Simulation summary

HSE06 gives a near-interface O vacancy with N incorporated in an amorphous Al2O3/bixbyite In2O3(001) stack (7.3 Å past interface 1 into the bixbyite In2O3) (remark: one site in one model; shallow levels aren't counted; includes a wider rearrangement of the stack) a stable charge with the Fermi level at the VBM of bixbyite In2O3 of 3 e and a stable charge with the Fermi level at the CBM of bixbyite In2O3 of -1 e.